First-principles data

When the (111) surface of Sc6Ga2O (Fm-3m) (ending in O over Sc3Ga) is calculated with r2SCAN, the electron work function is 3.83 eV.